- Ag6AlGa5 (space group C2/m, #12): r2SCAN meta-GGA volume 17.0 Å³/atom
- Ge2NiRuY (space group I-4m2, #119): r2SCAN meta-GGA volume 16.7 Å³/atom
- AlPdSc2 (space group Fm-3m, #225): r2SCAN meta-GGA volume 18.8 Å³/atom
- La2MnS6V (space group P2_1/c, #14): r2SCAN meta-GGA volume 21.1 Å³/atom
- Rh4Sc3Sn (space group R-3m, #166): r2SCAN meta-GGA volume 16.5 Å³/atom
- Cd2Na3NpS6 (space group C2/m, #12): r2SCAN meta-GGA volume 21.6 Å³/atom
- AtHYb (space group P4/nmm, #129): r2SCAN+rVV10 volume 24.0 Å³/atom
- C11H11ClNO5Re (space group Pc, #7): r2SCAN+rVV10 volume 10.7 Å³/atom
- Cs2GaO3Rb (space group C2/m, #12): r2SCAN meta-GGA volume 22.4 Å³/atom
- AuGe3Te4 (space group Amm2, #38): r2SCAN+rVV10 volume 25.1 Å³/atom
- Au4SbSi (space group P-1, #2): r2SCAN meta-GGA volume 20.4 Å³/atom
- CNiZr (space group P-62m, #189): r2SCAN meta-GGA volume 11.4 Å³/atom